Calculations on a C atom (bonded to 2 C and N) of intact adsorbed aniline on hydroxylated m-HfO2(001) at a bridging OH coverage of 7.6 nm⁻² (0.95 nm⁻² coverage) with r2SCAN+rVV10 yield a length of the C–C bond of 1.39 Å, an interatomic distance between bonded C and N atoms of 1.42 Å and a height above the topmost non-hydrogen atom of the adsorbate-free surface of 2.1 Å.